Mg₂Pd₃ intermetallic (C2/m, no. 12) / r2SCAN / 4d orbital population per Pd atom (occupied states): 9.6 / palladium 4d band centre (filled states only, Fermi level at zero): -2.84 eV
PdRhSe₄ (palladium rhodium selenide) (P2/m, no. 10) / r²SCAN+rVV10 / 4d orbital population per Pd atom (occupied states): 8.7 / palladium 4d band centre (filled states only, Fermi level at zero): -3.72 eV / 4d orbital population per Rh atom (occupied states): 7.9 / rhodium 4d band centre (filled states only, Fermi level at zero): -2.65 eV / 4p orbital population per Se atom (occupied states): 4.2 / selenium 4p band centre (filled states only, Fermi level at zero): -3.34 eV